Simulation summary

Crystal	Space group	Method	Energy of formation [eV per atom]
CsLiS2	Imm2	GAM	-0.7